Simulation summary

According to r2SCAN, an O atom (bonded to 1 Ga and 3 Zn; 2.89 Å from the defect) at an O vacancy holding two H (charge +2; as one H on metal and a hydroxyl; the missing O was bonded to 3 Zn; nearest metals Zn at 1.8 Å, Zn at 2.2 Å, Zn at 2.5 Å, Zn at 3.2 Å and In at 3.7 Å) in a-InGaZnO4 cooled at a rate of 270 × 10¹² K/s (remark: such values missed their lab check; a learned potential made the glass; the sign means little, as η is near 1) has a ¹⁷O quadrupolar coupling constant C_Q of -3.56 MHz and a ηQ of 0.99.